NiSi2 (Fm-3m), +1.5% biaxial strain in the (001) plane
functional: SevenNet-l3i5 (machine-learned potential)
remark: without LO-TO splitting
highest phonon wavenumber at q = 0 (without LO–TO splitting): 299 1/cm

TiCo6Al6 (Immm), +1% biaxial strain in the (001) plane
functional: EAM (force field)
remark: doubtful: it relaxed to a cell whose proportions differ from the given one's by over 8%
elastic strain energy: 1.145 meV atom⁻¹
direction-averaged in-plane stress σip (positive for tension): 1.230 GPa

Zn3HgS3Se (Amm2, #38)
functional: PET-OMat-S (machine-learned potential)
remark: without LO-TO splitting
highest phonon wavenumber at q = 0 (without LO–TO splitting): 304 1/cm

LiIrPb2O6 (R3, #146)
functional: HISS
remark: doubtful
calculated lowest direct bandgap: 0.741 eV

Fe3Ge2 (R-3m, #166), moments aligned in the same direction
functional: DFT-HSE06
magnetic moment: 1.52 Bohr magnetons per atom
observed: Fe1.5Ge (alloy, Ni2In type, P63/mmc): saturation moment per atom = 0.84 μB

Ni3AgSb2Bi (Cm)
functional: DFT-r2SCAN
d_min(Ag–first shell): 2.678 Å
longest Ag bond length in the first coordination shell: 3.346 Å

C6H9N3S2 (P21, #4)
functional: HSE06+D3(BJ)
calculated lowest direct bandgap: 2.654 eV

CdBe4S2Se3 (I-4m2)
functional: DFT-r2SCAN
elastic stiffness coefficient c33: 133.8 GPa
elastic stiffness coefficient c44: 46.11 GPa
ν_VRH: 0.271
polycrystalline longitudinal sound velocity: 5.736 km s⁻¹
transverse elastic wave velocity in the polycrystal: 3.214 km s⁻¹
elastic Debye temperature θD: 406.2 K

AsSnPS6 (R3, #146)
functional: DFT-PBEsol
volume per atom: 19.8 A^3/atom

Zn4NiAgGa2 (P4/mmm, #123)
functional: DFT-PBEsol
remark: doubtful: the cell is unstable against strain in DFT
elastic stiffness coefficient c11: 116.5 GPa
elastic stiffness coefficient c12: 82.57 GPa
elastic stiffness coefficient c13: 71.72 GPa
elastic stiffness coefficient c33: 234.7 GPa
elastic stiffness coefficient c44: 44.39 GPa

K3Ba6SbP2O3 (C2/m, #12)
functional: DFT-HSE06
volume per atom: 29.0 A^3/atom

In3BP4 (Amm2, #38)
functional: DFT-r2SCAN
volume per atom: 21.9 A^3/atom

SrAg2Te2 (P-3m1, #164)
functional: r²SCAN+D3(BJ)
electron band mass: 0.14 m_e

Sc3In2Al2N7 (R3m, #160)
functional: PET-OMAD-S (machine-learned potential)
volume per atom: 10.7 A^3/atom

C4O2S4 (P21/c, #14), at a pressure of 1 GPa
functional: HSE06+D3
calculated electronic band gap: 3.48 eV

PbZn3Se2Te2 (Pmm2, #25)
functional: DFT-PBEsol
volume per atom: 28.7 A^3/atom